First-principles data

trigonal NaAu3O2 (space group P-3m1, trigonal) by GGA-PBE → density ρ 8.059 g/cm^3, mean nearest-neighbour distance 2.310 angstrom, unit cell dimension a 6.083 angstrom, c 4.153 angstrom, mean bond length between the Na site and its 18 nearest neighbours 3.676 angstrom
hexagonal Sn2SbI (space group P-6m2, hexagonal) by PET-OMAD-S (machine-learned potential) → bulk modulus K 34 GPa
AgTaO3 (space group R-3c), -0.75% uniaxial strain along [0001] by GGA-PBEsol → hole effective mass m_h* harmonically averaged over directions 1.768 m_0, ΔE vs. the undeformed cell 0.360 meV per atom, uniaxial stress σ (positive in tension) -1.176 GPa
monoclinic TiVO4 (space group Pc, monoclinic) by PET-OMat-S (machine-learned potential) (remark: without LO-TO splitting) → highest Γ-point phonon frequency 756 1/cm
WSSe, freestanding sheet by r²SCAN (remark: doubtful) → hole effective mass m_h* harmonically averaged over directions 0.413 m_0
monoclinic ZrPdS4 (space group P2/m, monoclinic), under biaxial strain of +2.4% in the (100) plane by r²SCAN+rVV10 → lowest zone-centre optic mode frequency (negative when imaginary) -63.33 1/cm
cuprite (dicopper oxide) by GGA-PBEsol → electron effective mass m* 0.94 m_0 [experimental value: electron mass = 1 m_e]
tetragonal KLaTi2O6 (space group P4/mmm, tetragonal) by MACE-MPA-0 (machine-learned potential) → cell volume per atom 12 Å³/atom
monoclinic Sr2HfRuO6 (space group C2/m, monoclinic), +1% equibiaxial strain in (100), other strain components zero by MACE-MPA-0 (machine-learned potential) → ΔE vs. the undeformed cell 3.119 meV per atom, average in-plane normal stress (+ tensile, − compressive) 3.687 GPa
monoclinic Ta3NbTi2C6 (space group C2, monoclinic), P = 20 GPa by GGA-PBE → cell volume per atom 10 Å³/atom
triclinic BaFe2N2O8 (space group P1, triclinic) by PBE+U → ΔE_f -1.2 eV per atom
orthorhombic Ca2Cr2O5 (space group Pbam, orthorhombic) by HSE (remark: not the ground state) → net spin moment 0.7 Bohr magnetons per atom
orthorhombic Ti3WSi8 (space group Amm2, orthorhombic) by PET-OMat-S (machine-learned potential) → bulk modulus K 140 GPa
trigonal Al4TeSe2S (space group P3m1, trigonal) by SevenNet-l3i5+D3(BJ) (machine-learned potential) → bulk modulus K 31 GPa
triclinic CuHfF6 (space group P-1, triclinic), +1.5% shear, axes [100] and [010] by PBE+U → electronic DOS in a window of about ±0.2 eV centered on the Fermi energy 0.551 states/eV per atom
Sn2SeTe, sheet, +3% biaxial strain in its plane by r²SCAN → electron affinity 3.5 eV